Simulation summary

wurtzite OZn [P63mc], Sn–vacancy defect pair (Sn_{Zn}–V_{Zn}), charge +2, spin 1, about Cs symmetry, nucleus: Zn with 4 O at 1.94 to 2.00 Å, 2.0 Å from the atom with the most spin, mean of 2 alike by HSE06 (remark: the isotropic part lacks core polarization) → a_iso(⁶⁷Zn) -9.71 MHz, b(⁶⁷Zn) (hyperfine convention A∥ = a + 2b) -0.92 MHz